Ti substituting for Mo at the (112)[1-10] symmetric tilt grain boundary in C11b MoSi2, one solute atom per 0.82 nm² by PBEsol (remark: not checked against measurements) => E_seg,min (from a substitutional site in bulk MoSi2, negative if bound) -0.86 eV